First-principles data

P diffusion along the Σ3 (111)[1-10] symmetric tilt grain boundary in fcc Cu; RPBE (remark: the same calculation in r2SCAN missed its lab check); segregation energy from its most stable site in bulk Cu (negative if bound) -0.02 eV